Calculated properties

r²SCAN gives ZnBeSe2 in Pmn21 (at 300 K) a cubic force at classical thermal amplitudes (% of harmonic) of 19, a four-phonon percentage of the total scattering rate of heat-carrying phonons of 9 and an off-diagonal contribution to lattice thermal conductivity in percent of 0.00.